GGA-PBEsol gives a substitutional Bi impurity at the Mo site in molybdenum monophosphide (P3m1, no. 156) (1 of 18 replaced) a density of states N(E) averaged over approximately E_F ± 0.4 eV of 0.401 states/eV per atom.
HSE gives the (110) surface of Cu2ZrS3 (C2/m) (10.9 Å film) a computed min. direct gap of 1.768 eV.